r2SCAN shifted to the HSE06 gap predicts that C2 Cs2 O6 Pb1 (space group R-3m, no. 166) has a refractive index at 589 nm (across c) of 1.81 and a refractive index at 589 nm (along c) of 1.65.

r2SCAN+U shifted to the HSE06 gap predicts that F8 Fe5 O2 (space group P2_1, no. 4) has a refractive index at 589 nm (along b) of 1.82, a refractive index at 589 nm (at 20° from a) of 1.82 and a refractive index at 589 nm (at 37° from c) of 1.89.

r2SCAN+rVV10 shifted to the HSE06 gap predicts that C13H9ClCu2N4 (space group P-1, no. 2) has a refractive index at 589 nm (at 50° from a) of 1.70, a refractive index at 589 nm (at 25° from b) of 2.06 and a refractive index at 589 nm (nearly perpendicular to the ab plane) of 2.44.

r2SCAN+rVV10 shifted to the HSE06 gap predicts that Cs4SmTb3Se8 (space group R-3m) has a refractive index at 589 nm (across c) of 2.48 and a refractive index at 589 nm (along c) of 2.37.